[r2SCAN on HSE06 geometries] wurtzite aluminum nitride, pair made of a Be-on-Al substitution and a Sc-on-Al substitution, charge +1, spin 1, about C1 symmetry, nucleus: Al with 4 N at 1.86 to 1.89 Å, 1.89 Å from the atom with the most spin: ²⁷Al nuclear quadrupole coupling constant (NQCC) = 3.16 MHz, site spin magnetisation (Voronoi-cell integration) = -0.003 electrons
[r2SCAN on HSE06 geometries] corundum (alumina), pair made of a Ca-on-Al substitution and H in an interstitial position, charge +2, spin 1, about C1 symmetry, nucleus: Al with 6 O at 1.80 to 2.12 Å, 5.85 Å from the atom with the most spin (remark: the sign means little, as η is near 1): ²⁷Al nuclear quadrupole coupling constant (NQCC) = -6.17 MHz